Computed values

Compound, Symmetry, System, Theory, Result
PaIr3B2, P2/m, no spin, r²SCAN, volume 14.6 Å^3/atom
magnesium metaborate, Pccn, -, derived from r2SCAN and from diffusion Monte Carlo on cohesion (with LDA's fixed nodes), cohesive energy density (CED) from diffusion quantum Monte Carlo 0.701 eV/Å³